DFT results

Task: estimate the rev-vdW-DF2 result for orthorhombic Hf2Zr4Si3 in No. 38.
Answer: calculated bandgap energy 0.00 eV

Task: estimate the DFT (PBEsol) result for monoclinic KRbSn2S2O in No. 12.
Answer: CBM effective mass 0.23 m₀

Task: estimate the BEEF-vdW result for a neutral missing N atom (next to 2 Al and 3 Mg) in monoclinic Mg3InAlN4 in No. 9 (36-atom simulation cell, with respect to the elemental phases) (remark: doubtful: it includes the strain energy of another functional's geometry).
Answer: formation enthalpy 4.29 eV

Task: estimate the hybrid DFT (HSE06) result for a Se atom occupying a Br lattice site (site 2 of 2) in rhombohedral ScTl2InBr6 in No. 146 (1 of 18 replaced).
Answer: lattice constant a 7.938 Å, lattice parameter c 20.14 Å and volume change per atom -3.054 %

Task: estimate the r²SCAN+rVV10 result for Ca substituting for Lu in LuCuIn in P31m (1 in 9).
Answer: electronic density of states near the Fermi level (within about 0.4 eV) 0.390 states/eV per atom

Task: estimate the DFT (PBEsol) result for CuAuAg3 in C2/c.
Answer: cell volume per atom 15.7 Å³/atom

Q: What does MACE-MPA-0+D3(BJ) (machine-learned potential) give for rhombohedral KAg3ZrSeS3 in No. 160?
A: The formation energy per atom is -0.77 eV per atom.

Task: estimate the hybrid DFT (HSE06) result for the (0 0 1) surface of monoclinic V4Rh in No. 12 (7.9 Å slab) (remark: doubtful: it includes the strain energy of another functional's geometry).
Answer: γ_surf 3.01 J m⁻²

Q: What does DD-RSH-CAM give for a Zn atom occupying a Ge lattice site (site 3 of 3) in triclinic CaGe2O5 (1 of 8 replaced) (remark: doubtful)?
A: The calculated maximum bandgap in the neighbourhood of the Fermi energy is 3.219 eV.

Q: What does PBEsol+DMFT give for Mn4Pt2CuAg in C222 (remark: not the ground state)?
A: The calculated bandgap energy is 0.00 eV.

Q: What does r²SCAN+SOC give for Sb substituting for Pt in Pt2Si in I4/mmm (6.25% Sb)?
A: The electronic density of states near the Fermi level (within about 0.4 eV) is 0.362 states/eV per atom.

Q: What does PBEsol+DMFT give for orthorhombic ScNbAs in No. 69?
A: The calculated bandgap energy is 0.00 eV.

Task: estimate the hybrid DFT (HSE06) result for the (0 0 1) surface of monoclinic Co2Cu5 in No. 12 (7.6 Å slab).
Answer: electronic density of states near the Fermi level (within about 0.2 eV) 0.280 states/eV per atom, spin polarization near EF -11.71 % and largest local spin magnetic moment μ_spin 1.994 μB

Q: What does hybrid DFT (HSE06) give for the (11-20) surface of SrAuAs in P-6m2 (4.4 Å film)?
A: The calculated Eg (direct) is 1.108 eV.

Q: What does DFT (r2SCAN) give for full-Heusler TiMn2Al (remark: doubtful)?
A: The calculated bandgap energy is 0.00 eV.

Q: What does rSCAN give for tetragonal SrAl6 in No. 123?
A: The electronic density of states near the Fermi level (within about 0.4 eV) is 0.286 states/eV per atom.

Task: estimate the DFT (PBEsol) result for cubic YScPd2 in No. 225.
Answer: formation energy per atom -0.85 eV per atom

Task: estimate the mTASK result for a Rh atom occupying a Mg lattice site in CaIrO3-type magnesium metasilicate (1 of 12 replaced).
Answer: net spin magnetic moment per cell 0.998 μB and largest local spin magnetic moment μ_spin 0.810 μB

Task: estimate the hybrid DFT (HSE06) result for the (1 0 0) surface of orthorhombic Mg3Ir2Cu in No. 65 (8.6 Å slab).
Answer: electronic density of states near the Fermi level (within about 0.2 eV) 0.286 states/eV per atom

Task: estimate the PET-OMat-S (machine-learned potential) result for tetragonal CrMn2Ni in No. 123.
Answer: cell volume per atom 12.2 Å³/atom

Task: estimate the HISS result for a P atom occupying an As lattice site in tetragonal BaCuAs in No. 109 (1 of 10 replaced).
Answer: calculated maximum bandgap in the neighbourhood of the Fermi energy 1.014 eV and calculated occupied-unoccupied gap 1.014 eV

Task: estimate the DFT (PBEsol) result for the (11-20) surface of AgInSe2 in R-3m (9.9 Å film).
Answer: electronic density of states near the Fermi level (within about 0.2 eV) 0.347 states/eV per atom

Q: What does DFT (r2SCAN) give for the (0 1 0) surface of monoclinic Mg2PtAg3O6 in No. 12 (13.8 Å slab)?
A: The nearest-neighbor distance averaged over all atoms is 2.012 Å, the film thickness measured between the outermost atomic centers is 12.15 Å and the minimum interatomic distance is 1.958 Å.

Task: estimate the DFT (r2SCAN) result for a neutral K vacancy in elpasolite-type K2LiFeF6 in Fm-3m (30-atom cell, from the pure elements).
Answer: formation enthalpy 6.06 eV

Task: estimate the DFT-LDA result for orthorhombic Mg2NiS4 in No. 65.
Answer: formation energy per atom -1.11 eV per atom

Q: What does MS0 give for a Ge atom occupying a C lattice site (next to 4 Si) in orthorhombic TiSi4C5 in No. 44 (1 of 25 replaced)?
A: The calculated maximum bandgap in the neighbourhood of the Fermi energy is 1.107 eV and the calculated occupied-unoccupied gap is 1.107 eV.

Q: What does DFT (PBEsol) give for In substituting for Co in MnCo2Ge in Fm-3m (1 in 16)?
A: The lattice constant a is 5.721 Å, the mean distance between the dopant and its 8 nearest neighbours is 2.606 Å and the volume change per atom is 3.629 %.

Q: What does DFT (r2SCAN) give for the (0 1 0) surface of orthorhombic ordered Sc0.5In0.5N in No. 26 (12.2 Å slab)?
A: The conduction band minimum below the vacuum level is 3.84 eV.

Task: estimate the DFT (r2SCAN) result for a Mg atom occupying a Na lattice site (site 1 of 2) in rhombohedral Na2TlSbI6 in No. 146 (1 of 8 replaced).
Answer: calculated maximum bandgap in the neighbourhood of the Fermi energy 1.939 eV and calculated occupied-unoccupied gap 0.000 eV

Q: What does vdW-DF3-opt1 give for trigonal ordered ZrTaSe3.5S0.5 in No. 156 (pair in the far arrangement)?
A: The electronic density of states near the Fermi level (within about 0.4 eV) is 0.384 states/eV per atom.

Task: estimate the HSE12s result for monoclinic Pd3AuCu2Sn8 in No. 6 (remark: doubtful: it includes the strain energy of another functional's geometry).
Answer: ΔE_mix vs. R-3m Pd2CuSn4 and R-3m Au2CuSn4 -1.591 meV atom⁻¹

Task: estimate the DFT (r2SCAN) result for In substituting for Sn (site 1 of 7) in Sn7Ge6Si3 in Pm (1 in 14).
Answer: ΔE_sub 0.14 eV